## δ-GaSe (P63mc), interstitial H
r²SCAN+rVV10 with HSE06 band edges results
E(1+/1-) - E_VBM: 0.73 eV
E_CBM - E(1+/1-): 1.13 eV

## CoFeCrGe(010) surface (Imm2, no. 44), CoFeCrGe termination above CoFeCrGe
r2SCAN results
local magnetic moment of the topmost Cr atoms: 3.10 μB
local magnetic moment of the topmost Fe atoms: 2.66 μB
local magnetic moment of the topmost Co atoms: 1.41 μB

## CoFeSe2 (P-4m2)
HSE06 results
theoretical Eg (monolayer): 1.76 eV

## UCaBa2O6 (C2/m, no. 12), La substitutional on Ca, optimal growth conditions for forming the defect
r²SCAN with HSE06 band edges results
remark: further charges may be stable
E_f(q = +1, EF = E_VBM): -2.70 eV
E_f(q = 0, EF = E_VBM): 0.36 eV